Simulation summary

compound & symmetry & system & functional & d_min(Ar–Ar) [Å] & smallest separation between any argon atom and its nearest molybdenum neighbour [Å] & d_min(Mo–Mo) [Å] \\
\hline
Mo & Im-3m & randomly placed Ar atoms on Mo sites, 3.0 per 100 lattice sites & PBEsol & 2.57 & 2.53 & 2.56 \\